Simulation summary

An O atom (bonded to 2 In and 2 Zn; 3.35 Å from the defect) at an O vacancy (charge 0; the missing O was bonded to 2 In and 2 Zn; nearest metals In at 1.2 Å, Zn at 2.0 Å, In at 2.5 Å, Zn at 2.7 Å and Zn at 3.6 Å) in amorphous In-Zn oxide (In:Zn = 1:5) was studied in LAK on r2SCAN geometries (remark: such values missed their lab check; a learned potential made the glass), where its ¹⁷O C_Q equals 4.02 MHz.

An O atom (bonded to 1 In, 1 Ga and 1 Zn at 1.83 to 2.13 Å) in amorphous multicomponent oxide with In, Ga and Zn cations in a mole ratio of 4:1:1 (quenched, defect-free, sample ID 6) was studied in r2SCAN with semicore states (remark: such values missed their lab check; a learned potential made the glass), where its ¹⁷O C_Q equals -3.96 MHz.

Within HSE06 on r2SCAN geometries, an O atom (bonded to 2 In and 2 Ga; to 2 In and 1 Ga without the defect; 3.20 Å from the defect) at an O vacancy (charge 0; the missing O was bonded to 2 In and 1 Ga; nearest metals Ga at 1.6 Å, In at 1.7 Å, In at 2.7 Å, In at 2.9 Å and Ga at 3.4 Å) in amorphous In-Ga oxide (In:Ga = 1:2) (remark: such values missed their lab check; a learned potential made the glass) is found to have a ¹⁷O C_Q of 2.85 MHz.

An O atom (bonded to 3 Ga; 2.76 Å from the defect) at interstitial H (charge +1; as a hydroxyl; nearest metals Ga at 2.4 Å, Zn at 2.5 Å, Zn at 2.6 Å, Zn at 2.8 Å and Ga at 2.9 Å) in amorphous Ga-Zn oxide (Ga:Zn = 1:2) was studied in HSE06 on r2SCAN geometries (remark: such values missed their lab check; a learned potential made the glass; includes a lasting rearrangement of the glass), where its ¹⁷O C_Q equals 5.81 MHz.

An O atom (of a hydroxyl; neighbours Zn at 1.93 Å (which has 4 O), In at 2.22 Å (7 O); H at 0.965 Å; 0.97 Å from the defect) at interstitial H (charge -1; as a hydroxyl; nearest metals Zn at 2.5 Å, In at 2.6 Å, Zn at 2.9 Å, In at 2.9 Å and Zn at 3.4 Å) in amorphous multicomponent oxide with In, Ga and Zn cations in a mole ratio of 1:1:4 was studied in LAK on r2SCAN geometries (remark: such values missed their lab check; a learned potential made the glass; metals trap two of the electrons, and in HSE06 such forms are almost never as stable as charge +1; includes a lasting rearrangement of the glass; the sign means little, as η is near 1), where its ¹⁷O C_Q equals -7.60 MHz and its asymmetry parameter of the nuclear quadrupole interaction equals 0.85.

An O atom (bonded to 1 In and 3 Zn; 3.43 Å from the defect) at an O vacancy (charge 0; the missing O was bonded to 1 In and 2 Zn; nearest metals In at 1.2 Å, Zn at 1.8 Å, Zn at 1.8 Å, In at 3.4 Å and Zn at 3.5 Å) in indium zinc oxide (amorphous, 1 In per 1 Zn) was studied in LAK on r2SCAN geometries (remark: such values missed their lab check; a learned potential made the glass), where its ¹⁷O C_Q equals -1.98 MHz.

An O atom (bonded to 2 In and 1 Ga; 3.79 Å from the defect) at an O vacancy holding one H (charge -1; as H on metal; the missing O was bonded to 1 In and 2 Ga; nearest metals Ga at 1.8 Å, In at 2.4 Å, Ga at 2.8 Å, In at 3.4 Å and Ga at 3.5 Å) in amorphous multicomponent oxide with In, Ga and Zn cations in a mole ratio of 3:2:1 was studied in HSE06 on r2SCAN geometries (remark: such values missed their lab check; a learned potential made the glass; it may ionize in a larger cell; metals trap two of the electrons, and in HSE06 such forms are almost never as stable as charge +1), where its ¹⁷O C_Q equals 4.35 MHz.

Within r2SCAN with semicore states, an O atom (bonded to 3 Ga at 1.84 to 1.95 Å) in amorphous Ga-Zn oxide (Ga:Zn = 5:1) (defect-free, quenched sample 5) (remark: such values missed their lab check; a learned potential made the glass) is found to have a ¹⁷O C_Q of 6.07 MHz.

Within DFT (r2SCAN), an O atom (bonded to 4 In; to 3 In and 1 Ga without the defect; 3.35 Å from the defect) at an O vacancy (charge 0; the missing O was bonded to 3 In and 1 Ga; nearest metals Ga at 1.5 Å, In at 2.2 Å, In at 2.2 Å, In at 2.8 Å and In at 3.6 Å) in amorphous In-Ga-Zn oxide (In:Ga:Zn = 10:1:1) (remark: such values missed their lab check; a learned potential made the glass; the structure isn't a minimum in HSE06; includes a lasting rearrangement of the glass) is found to have a ¹⁷O C_Q of 2.23 MHz and an asymmetry parameter of the nuclear quadrupole interaction of 0.76.

An O atom (bonded to 1 Ga and 3 Zn at 1.86 to 2.07 Å) in amorphous multicomponent oxide with In, Ga and Zn cations in a mole ratio of 1:3:6 (quenched, defect-free, sample ID 6) was studied in LAK on r2SCAN geometries (remark: such values missed their lab check; a learned potential made the glass), where its ¹⁷O C_Q equals -2.01 MHz.

Within LAK on r2SCAN geometries, an O atom (bonded to 4 Zn; 3.05 Å from the defect) at interstitial H (charge -1; as a hydroxyl; nearest metals Zn at 2.2 Å, Zn at 2.4 Å, Zn at 2.5 Å, Zn at 2.5 Å and Zn at 2.6 Å) in indium zinc oxide (amorphous, 1 In per 2 Zn) (remark: such values missed their lab check; a learned potential made the glass; it may ionize in a larger cell; metals trap two of the electrons, and in HSE06 such forms are almost never as stable as charge +1; includes a lasting rearrangement of the glass) is found to have a ¹⁷O C_Q of 1.90 MHz.

An O atom (bonded to 1 In, 1 Ga and 1 Zn; 3.28 Å from the defect) at an O vacancy with one H 3.9 Å away (charge -1; as H on metal; the missing O was bonded to 1 In, 2 Ga and 1 Zn; the metals nearest to the vacant site are Ga at 1.8 Å, In at 2.0 Å, In at 2.2 Å, Zn at 2.5 Å and In at 3.2 Å) in amorphous multicomponent oxide with In, Ga and Zn cations in a mole ratio of 1:2:1 was studied in HSE06 on r2SCAN geometries (remark: such values missed their lab check; a learned potential made the glass; the structure isn't a minimum in HSE06; metals trap two of the electrons, and in HSE06 such forms are almost never as stable as charge +1), where its ¹⁷O C_Q equals 5.18 MHz.

An O atom (bonded to 1 In and 2 Ga; 2.72 Å from the defect) at an O vacancy holding two H (charge 0; as two H on metals; the missing O was bonded to 2 In and 1 Ga; nearest metals Ga at 1.7 Å, In at 2.2 Å, In at 2.2 Å, In at 3.6 Å and Ga at 3.7 Å) in indium gallium oxide (amorphous, 1 In per 1 Ga) was studied in LAK on r2SCAN geometries (remark: such values missed their lab check; a learned potential made the glass), where its ¹⁷O C_Q equals 4.34 MHz.

An O atom (bonded to 1 In, 1 Ga and 2 Zn; 3.36 Å from the defect) at an O vacancy holding one H (charge +1; as H on metal; the missing O was bonded to 2 In and 2 Zn; nearest metals Zn at 1.9 Å, Zn at 2.0 Å, In at 2.2 Å, In at 2.4 Å and Ga at 3.3 Å) in amorphous multicomponent oxide with In, Ga and Zn cations in a mole ratio of 5:1:3 was studied in DFT (r2SCAN) (remark: such values missed their lab check; a learned potential made the glass), where its ¹⁷O C_Q equals -1.22 MHz and its asymmetry parameter of the nuclear quadrupole interaction equals 0.49.

An O atom (bonded to 2 Ga and 2 Zn; to 1 Ga and 2 Zn without the defect; 3.10 Å from the defect) at interstitial H (charge -1; as H on metal; nearest metals Zn at 1.7 Å, Zn at 1.7 Å, Ga at 3.1 Å, Ga at 3.2 Å and Ga at 3.4 Å) in amorphous Ga-Zn oxide (Ga:Zn = 1:1) was studied in LAK on r2SCAN geometries (remark: such values missed their lab check; a learned potential made the glass; usually not the lowest form at this charge), where its ¹⁷O C_Q equals -2.70 MHz.

An O atom (bonded to 3 Ga; 2.42 Å from the defect) at an O vacancy holding one H (charge +1; as H on metal; the missing O was bonded to 4 Ga; nearest metals Ga at 1.9 Å, Ga at 2.1 Å, Ga at 2.5 Å, Ga at 2.7 Å and Ga at 3.0 Å) in indium gallium oxide (amorphous, 1 In per 5 Ga) was studied in DFT (r2SCAN) (remark: such values missed their lab check; a learned potential made the glass; the structure isn't a minimum in HSE06; includes a lasting rearrangement of the glass), where its ¹⁷O C_Q equals 5.15 MHz and its asymmetry parameter of the nuclear quadrupole interaction equals 0.59.

Within DFT (r2SCAN), an O atom (bonded to 2 In, 1 Ga and 1 Zn; 3.96 Å from the defect) at interstitial H (charge +1; as a hydroxyl; nearest metals Zn at 2.5 Å, In at 2.6 Å, Zn at 2.7 Å, Ga at 2.9 Å and Zn at 2.9 Å) in amorphous multicomponent oxide with In, Ga and Zn cations in a mole ratio of 2:1:1 (remark: such values missed their lab check; a learned potential made the glass; includes a lasting rearrangement of the glass) is found to have a ¹⁷O C_Q of -3.42 MHz and an asymmetry parameter of the nuclear quadrupole interaction of 0.57.

Within LAK on r2SCAN geometries, an O atom (bonded to 1 Ga and 3 Zn; 3.06 Å from the defect) (the higher in coupling of 2 such) at interstitial H (charge -1; as H on metal; nearest metals Zn at 1.6 Å, In at 1.9 Å, Ga at 2.5 Å, Ga at 3.0 Å and Ga at 3.4 Å) in amorphous In-Ga-Zn oxide (In:Ga:Zn = 1:1:2) (remark: such values missed their lab check; a learned potential made the glass; usually not the lowest form at this charge; includes a lasting rearrangement of the glass) is found to have a ¹⁷O C_Q of -1.26 MHz.

Within HSE06 on r2SCAN geometries, an O atom (bonded to 2 In and 1 Ga; 3.37 Å from the defect) at an O vacancy holding one H (charge +1; as H on metal; the missing O was bonded to 4 In; nearest metals In at 2.2 Å, In at 2.2 Å, In at 2.5 Å, In at 2.6 Å and Ga at 3.6 Å) in indium gallium oxide (amorphous, 2 In per 1 Ga) (remark: such values missed their lab check; a learned potential made the glass) is found to have a ¹⁷O C_Q of 5.53 MHz.

Within LAK on r2SCAN geometries, an O atom (bonded to 1 In and 2 Ga at 1.82 to 2.22 Å) in amorphous multicomponent oxide with In, Ga and Zn cations in a mole ratio of 2:3:1 (quenched, defect-free, sample ID 3) (remark: such values missed their lab check; a learned potential made the glass) is found to have a ¹⁷O C_Q of 4.70 MHz.

Within r2SCAN with semicore states, an O atom (bonded to 3 Ga at 1.82 to 1.92 Å) in amorphous In-Ga-Zn oxide (In:Ga:Zn = 1:4:1) (defect-free, quenched sample 4) (remark: such values missed their lab check; a learned potential made the glass) is found to have a ¹⁷O C_Q of 5.36 MHz.

An O atom (bonded to 3 In; 2.65 Å from the defect) at interstitial H (charge -1; as a hydroxyl; nearest metals In at 2.3 Å, In at 2.4 Å, In at 2.7 Å, In at 2.9 Å and In at 2.9 Å) in amorphous In-Ga oxide (In:Ga = 3:1) was studied in LAK on r2SCAN geometries (remark: such values missed their lab check; a learned potential made the glass; metals trap two of the electrons, and in HSE06 such forms are almost never as stable as charge +1), where its ¹⁷O C_Q equals 3.34 MHz.

Within DFT (r2SCAN), an O atom (bonded to 3 Ga; 2.69 Å from the defect) at an O vacancy with one H 3.4 Å away (charge -1; as H on metal; the missing O was bonded to 2 Ga and 2 Zn; the metals nearest to the vacant site are Zn at 1.3 Å, Zn at 1.6 Å, Ga at 2.3 Å, In at 2.8 Å and Ga at 3.2 Å) in amorphous phase of InGaZnO₄ (3 K/ps quench) (remark: such values missed their lab check; a learned potential made the glass; it may ionize in a larger cell; metals trap two of the electrons, and in HSE06 such forms are almost never as stable as charge +1) is found to have a ¹⁷O C_Q of 5.88 MHz and an asymmetry parameter of the nuclear quadrupole interaction of 0.20.

Within HSE06 on r2SCAN geometries, an O atom (bonded to 1 Ga and 2 Zn; to 1 Ga and 3 Zn without the defect; 2.85 Å from the defect) at an O vacancy holding two H (charge 0; as two H on metals; the missing O was bonded to 1 Ga and 3 Zn; nearest metals Ga at 1.8 Å, Zn at 2.0 Å, Zn at 2.7 Å, Zn at 2.8 Å and Zn at 3.1 Å) in gallium zinc oxide (amorphous, 1 Ga per 5 Zn) (remark: such values missed their lab check; a learned potential made the glass) is found to have a ¹⁷O C_Q of 3.05 MHz.

An O atom (bonded to 1 In, 1 Ga and 1 Zn; 3.55 Å from the defect) at an O vacancy holding one H (charge -1; as H on metal; the missing O was bonded to 2 Ga and 2 Zn; nearest metals Ga at 1.8 Å, Zn at 2.2 Å, Ga at 2.4 Å, Zn at 3.3 Å and Ga at 3.6 Å) in amorphous In-Ga-Zn oxide (In:Ga:Zn = 1:3:2) was studied in DFT (r2SCAN) (remark: such values missed their lab check; a learned potential made the glass; metals trap two of the electrons, and in HSE06 such forms are almost never as stable as charge +1), where its ¹⁷O C_Q equals 6.53 MHz and its asymmetry parameter of the nuclear quadrupole interaction equals 0.25.

Within LAK on r2SCAN geometries, an O atom (bonded to 3 Ga; 2.67 Å from the defect) at interstitial H (charge -1; as H on metal; nearest metals Ga at 1.6 Å, Ga at 1.8 Å, Ga at 2.8 Å, Ga at 2.9 Å and Ga at 3.0 Å) in amorphous Ga₂O₃ (remark: such values missed their lab check; a learned potential made the glass; usually not the lowest form at this charge) is found to have a ¹⁷O C_Q of 3.22 MHz.

Within DFT (r2SCAN), an O atom (bonded to 3 In and 1 Zn; 2.63 Å from the defect) at an O vacancy holding two H (charge +2; as one H on metal and a hydroxyl; the missing O was bonded to 4 Zn; nearest metals Zn at 1.9 Å, Zn at 1.9 Å, Zn at 2.0 Å, Zn at 2.0 Å and Ga at 3.6 Å) in amorphous multicomponent oxide with In, Ga and Zn cations in a mole ratio of 5:1:6 (remark: such values missed their lab check; a learned potential made the glass) is found to have a ¹⁷O C_Q of 4.08 MHz and an asymmetry parameter of the nuclear quadrupole interaction of 0.50.

Within LAK on r2SCAN geometries, an O atom (bonded to 3 In and 1 Zn at 2.08 to 2.27 Å) in indium zinc oxide (amorphous, 2 In per 1 Zn) (quenched, defect-free, sample ID 5) (remark: such values missed their lab check; a learned potential made the glass) is found to have a ¹⁷O C_Q of 1.63 MHz.

An O atom (bonded to 3 In and 1 Zn; 2.73 Å from the defect) at an O vacancy holding one H (charge +1; as H on metal; the missing O was bonded to 2 In and 1 Zn; nearest metals In at 2.0 Å, Zn at 2.1 Å, In at 2.1 Å, Zn at 2.9 Å and Ga at 3.6 Å) in amorphous multicomponent oxide with In, Ga and Zn cations in a mole ratio of 2:1:2 was studied in HSE06 on r2SCAN geometries (remark: such values missed their lab check; a learned potential made the glass), where its ¹⁷O C_Q equals -1.85 MHz.

An O atom (bonded to 1 In, 1 Ga and 2 Zn; 2.77 Å from the defect) at interstitial H (charge -1; as H on metal; nearest metals In at 1.9 Å, In at 2.5 Å, In at 2.5 Å, Zn at 2.5 Å and Ga at 2.7 Å) in amorphous In-Ga-Zn oxide (In:Ga:Zn = 2:1:3) was studied in HSE06 on r2SCAN geometries (remark: such values missed their lab check; a learned potential made the glass; usually not the lowest form at this charge), where its ¹⁷O C_Q equals 3.43 MHz.

Within HSE06 on r2SCAN geometries, an O atom (bonded to 3 In and 1 Zn; 3.33 Å from the defect) at an O vacancy holding two H (charge +2; as one H on metal and a hydroxyl; the missing O was bonded to 4 Zn; nearest metals Zn at 1.9 Å, Zn at 1.9 Å, Zn at 2.1 Å, Zn at 3.2 Å and Zn at 3.4 Å) in amorphous In-Zn oxide (In:Zn = 1:3) (remark: such values missed their lab check; a learned potential made the glass; the sign means little, as η is near 1) is found to have a ¹⁷O C_Q of 2.07 MHz.

Within HSE06 on r2SCAN geometries, an O atom (bonded to 1 In, 1 Ga and 1 Zn; 1.72 Å from the defect) at interstitial H (charge -1; as a hydroxyl; nearest metals Ga at 2.4 Å, In at 2.5 Å, In at 2.6 Å, Ga at 2.9 Å and In at 3.1 Å) in amorphous In-Ga-Zn oxide (In:Ga:Zn = 3:1:1) (remark: such values missed their lab check; a learned potential made the glass; it may ionize in a larger cell; metals trap two of the electrons, and in HSE06 such forms are almost never as stable as charge +1; includes a lasting rearrangement of the glass) is found to have a ¹⁷O C_Q of 5.22 MHz.